PBEsol run on LiBrF6 in No. 166 (remark: doubtful) finished: electron band mass = 2.72 m_0